Simulation summary

## elementary step CH3CH(CH3)OH* → CH3CH(CH2)OH* + H* on F-covered Ru(0001) with 11.8 preadsorbed F atoms per nm², supercell area of 1.02 nm²
harmonic transition-state theory on optB88-vdW//rev-vdW-DF2 results
remark: the same calculation in rev-vdW-DF2 missed its lab check on clean surfaces' barriers; the barrier may be too high, as the path starts above the reactants' lowest state; any barrier to entering the layer is left out; may be too fast, as any rise to the separated fragments isn't counted
log10(reaction probability per collision from the gas) at 300 °C, site blocking by the layer ignored: -4.4

## the reaction CH3OH* → CH3* + OH* on Mo(110) precovered with 2.7 CH2CHCH2 per nm², 1.12 nm² cell
harmonic transition-state theory on rev-vdW-DF2 results
remark: this method missed its lab check on clean surfaces' barriers; any barrier to entering the layer is left out; only an estimate, as no saddle converged
log10(reaction probability per collision from the gas) at 300 °C, site blocking by the layer ignored: -3.8